Calculations on the (010) surface of NiGeP3 [Cc] (10.6 Å film) with HISS yield a mean density of states in a window of roughly ±0.2 eV centred on EF of 0.159 states/eV per atom.
With DFT-LDA, we obtain for a neutral Ga vacancy (site 2 of 2) in GaAl3As4 [R3m] (48-atom cell, from the pure elements) (remark: doubtful: it includes the strain energy of another functional's geometry) a formation energy of 3.65 eV.
With GGA-PBEsol, we obtain for a neutral Sr vacancy in BaSr2CrF8 [P-1] (36-atom cell) a total magnetic moment per cell of 10 μ_B and a largest local magnetic moment (spin contribution) of 3.135 μ_B.
Calculations on a neutral vacancy on the lithium sublattice (next to 8 Li) in Li₃Tl [Fm3̄m] (32-atom cell) with r²SCAN yield a mean density of states in a window of roughly ±0.4 eV centred on EF of 0.369 states/eV per atom.
Calculations on a neutral vacancy on the tellurium sublattice (next to 1 S, 3 Sb and 2 Te) in InSb₃S₂Te₄ [P1] (30-atom cell, from the pure elements) with PET-MAD-S 1.6+D3(BJ) (machine-learned potential) yield a formation energy of 1.02 eV.
With rVV10, we obtain for a two-dimensional structure of vanadium(IV) oxybromide [Immm] (3 layers) a mean density of states in a window of roughly ±0.2 eV centred on EF of 0.376 states/eV per atom, a spin polarization near the Fermi level of 99.99 % and a largest local magnetic moment (spin contribution) of 0.854 μ_B.
Calculations on La3Cu2Zn7 [C2/m] with GGA-PBEsol (remark: doubtful: it relaxed to a cell whose proportions differ from the given one's by over 8%) yield an incompressibility of 78 GPa.
Calculations on the (100) surface of Au4InSi [P-1] (8.9 Å film) with GGA-PBEsol (remark: doubtful: the cells may differ in a second way, such as a distortion that only some of them made, so their differences needn't come from the stated change) yield a mean density of states in a window of roughly ±0.2 eV centred on EF of 0.359 states/eV per atom.
With SevenNet-0 (machine-learned potential), we obtain for TiZn₆ [R3̄m] a formation enthalpy of -0.14 eV/atom.
Calculations on InGa3Al2N6 [P31m] with GGA-PBEsol yield a cell volume per atom of 11.6 Å^3/atom.
With r2SCAN+SOC, we obtain for Hf₅ScRu₄Ga₂ [I4/mmm] a mean density of states in a window of roughly ±0.4 eV centred on EF of 0.455 states/eV per atom and an enthalpy of mixing ΔH_mix from the P4/mmm end members Sc₃Ru₂Ga and Hf₃Ru₂Ga of -17.08 meV per atom.
With PET-MAD-S 1.6 (machine-learned potential), we obtain for TiNbAu [P4/nmm] a wavenumber of the lowest-lying optical phonon at the Brillouin zone centre (negative if imaginary) of 79.58 1/cm.